DFT results

HSE06 run on triclinic indium vanadate [#2] finished: calculated minimum vertical gap between the valence and conduction bands = 3.91 eV, ρ = 5.53 g/cm³; vs measured: InVO4 (phase not stated): density = 4.61 g/cm³ (crystalline phase)
r2SCAN run on orthorhombic nickel diselenide finished: max. atomic moment = 1.18 Bohr magnetons, μ0M = 0.00 T, FM stabilisation energy against the most favourable competing order = -142 meV per magnetic atom
evGW0 from r2SCAN run on monoclinic NbSeCl3 [#13] finished: minimum direct band gap (evGW0) = 2.53 eV
r2SCAN run on Y2HfN3 [P-3m1] finished: area fraction of {0001} facets in the Wulff shape = 0.0 %
PBEsol run on triclinic Pb7ZnGa16Te16Se16 [#1] finished: ρ = 6.18 g/cm³, signed distance to the hull of all other phases (positive above) = 38 meV atom⁻¹
the study of a defect (r2SCAN, along one configuration coordinate) run on monoclinic Cu2HgIn2S5 [#8], Ge_Cu finished: defect luminescence FWHM at room temperature = 0.32 eV, defect Huang-Rhys factor S = 10.5
r2SCAN+rVV10 run on orthorhombic BaPd3Si [#74] finished: atomic volume = 21 Å^3/atom
r2SCAN run on Sr2Cu3Sn5 [Ibam] finished: formation enthalpy = -0.3 eV/atom
r2SCAN run on Er3Co2Ga9 [Immm] finished: atomic volume = 17 Å^3/atom
DD-r2SCANH run on cubic Mg6TiO8 [#225] finished: calculated band gap Eg = 7.1 eV
r2SCAN run on monoclinic CuSbAs2 [#14] finished: net magnetization = 0.0 μB/atom
RPBE run on (001) tetragonal BaCu9Sn4 surface [#140] finished: RPBE molecular adsorption energy of CO2 = -0.14 eV